First-principles data

formula & space group & method & ΔHf [eV per atom] \\
\hline
Pt3Ge2 & Cmcm & DFT (PBEsol) & -0.45 \\